Task: estimate the DFT (r2SCAN) result for orthorhombic SrMgSi in No. 62 (+2% uniaxial strain along [100], other dimensions held).
Answer: computed smallest direct gap 0.293 eV

Task: estimate the GW (G0W0@PBE) result for tetragonal Ca₃Ga₂O₆ in No. 139 (+2% uniaxial strain along [100], other dimensions held).
Answer: computed smallest direct gap 3.805 eV and median energy of the optical transitions 9.999 eV